Boltzmann transport at a constant relaxation time (r2SCAN's bands fitted to HSE06's, with spin-orbit coupling) gives TlBiS4 (space group Pcca, orthorhombic) (temperature: 900, bands: hse06, doping: 19) a CRTA Seebeck coefficient α at n_h = 10¹⁹ cm⁻³ and T = 900 K of 272 μV K⁻¹, a hole conductivity effective mass at 900 K and a carrier concentration of 10¹⁹ cm⁻³ of 0.30 m₀, a p-type complexity factor N_v*K* at 900 K and p = 10¹⁹ cm⁻³ of 1.0, a p-type PF_max (900 K, τ = 10 fs) of 29.1 μW/(cm K²), a p-type PF_max (best axis, 900 K, τ = 10 fs) of 44.3 μW/(cm K²) and a peak σS² along the most favourable axis relative to σS² along the least favourable axis at equal p-type doping (900 K) of 7.0.

Boltzmann transport at a constant relaxation time (r2SCAN's bands fitted to HSE06's, with spin-orbit coupling) predicts that Ba3BN3 (space group Cmcm) (temperature: 900, bands: hse06, doping: 19) has a CRTA Seebeck coefficient α at n_h = 10¹⁹ cm⁻³ and T = 900 K of 563 μV K⁻¹, a hole conductivity effective mass at 900 K and a carrier concentration of 10¹⁹ cm⁻³ of 1.20 m₀, a p-type complexity factor N_v*K* at 900 K and p = 10¹⁹ cm⁻³ of 3.3, a p-type PF_max (900 K, τ = 10 fs) of 74.7 μW/(cm K²), a p-type PF_max (best axis, 900 K, τ = 10 fs) of 134.3 μW/(cm K²) and a peak σS² along the most favourable axis relative to σS² along the least favourable axis at equal p-type doping (900 K) of 3.2.